BiGaO₃ in I4/mcm
functional: PBE
formation energy: -1.41 eV atom⁻¹

HfO₆PbSr₂ in P4/mmm
functional: SevenNet-l3i5 (machine-learned potential)
formation energy: -2.49 eV atom⁻¹

Sc2InGaO6 in R3
functional: SevenNet-l3i5 (machine-learned potential)
formation energy: -2.57 eV atom⁻¹

AgAuO₈Re₂ in I-4
functional: PBE
remark: doubtful: it includes the strain energy of another functional's geometry
formation energy: -1.17 eV atom⁻¹

CsNb₂O₇Sc in P4/mmm
functional: SCAN
remark: doubtful: it includes the strain energy of another functional's geometry
formation energy: -2.90 eV atom⁻¹

Pt₃S₄Se₄Sn in P2/m
functional: rev-vdW-DF2
remark: doubtful: it includes the strain energy of another functional's geometry
formation energy: -0.39 eV atom⁻¹

TiCo6Ge3Si3 in P3m1
functional: MACE-MPA-0 (machine-learned potential)
formation energy: -0.40 eV atom⁻¹

AlB7N8 in Imm2
functional: SCAN
remark: doubtful: it includes the strain energy of another functional's geometry
formation energy: -1.16 eV atom⁻¹